Within rVV10, a free-standing 2D crystal of In2S3 in Cm, monoclinic (layer number N = 1) is found to have a mh* (harmonic average over directions) of 0.813 m_0.
HBiSe2O6 in Cmc21 was studied in HSE06+D3(BJ) (remark: doubtful), where its mh* (harmonic average over directions) equals 2.608 m_0.